Simulation summary

compound, symmetry, system, theory, remark, result
Pt₂SSe₃, Cm, -, rVV10, -, volume per atom 21 A^3/atom
Al₄PAsSb₂, R3m, -, DFT (LDA), -, theoretical widest band gap in the vicinity of the Fermi level 0.459 eV; theoretical energy gap between occupied and unoccupied states 0.459 eV
NiCu₃, C2/m, "neutral copper monovacancy (site 1 of 3), in the nickel-rich limit, using a cell of 32 atoms", hybrid DFT (HSE06), doubtful: it includes the strain energy of another functional's geometry, E_form 1.4 eV
Nb₆WRh, I4/mmm, -, DFT (r2SCAN), -, electronic DOS in a window of about ±0.2 eV centered on the Fermi energy 0.681 states/eV per atom
Cu₂Al₄AsPSe₄, C222, -, hybrid DFT (HSE06), doubtful: it includes the strain energy of another functional's geometry, formation energy -0.8 eV atom⁻¹
V6WMo, Amm2, "neutral H interstitial, 32-atom cell, from the pure elements", r²SCAN+SOC, doubtful: it includes the strain energy of another functional's geometry, E_form -0.2 eV
Li₄Sr₄As₃P, Pm, -, DFT-PBEsol, -, polycrystalline longitudinal sound velocity 4.607 km s⁻¹; polycrystalline transverse sound velocity 2.793 km s⁻¹; Θ_D (elastic) 327.1 K
TiVO4, -, "(110) film, about 14 Å thick ({112} on the underlying tetragonal axes), with S for the outermost O", DFT-PBEsol, -, maximum site-projected spin moment 0.964 μ_B
TiTaNb, P3m1, "neutral Ta vacancy, 27-atom cell", r²SCAN+SOC, -, electronic DOS in a window of about ±0.4 eV centered on the Fermi energy 1.347 states/eV per atom
Nb₃Mo, P4/mmm, "neutral niobium monovacancy (next to 8 Nb), in the molybdenum-rich limit, using a cell of 32 atoms", r²SCAN+rVV10, -, E_form 2.6 eV
Y₂CuAl₃, P3m1, -, r²SCAN+D3(BJ)-ATM, -, formation energy -0.5 eV atom⁻¹
α-NaVO₃, -, "fluorine replacing oxygen (2-fold site), substitution level 1/24", vdW-DF2, doubtful: it includes the strain energy of another functional's geometry, substitution energy E_sub 0.7 eV
In3Ga2P3Sb2, Cm, "(010) surface, 4.2 Å film", DFT-PBEsol, -, γ_surf 0.5 J/m^2
ScZr2Au6, C2/m, "(100) surface, 6.5 Å film", r²SCAN+SOC, -, workfunction 3.7 eV
BaCaMnTe₃, Cmcm, -, DFT (LDA), not the ground state, maximum site-projected spin moment 4.323 μ_B
Ta2Si, Pnma, "neutral Si-on-Ta antisite (9-fold site), 24-atom cell, Si-rich", PET-MAD-S 1.6 (machine-learned potential), -, E_form 1.5 eV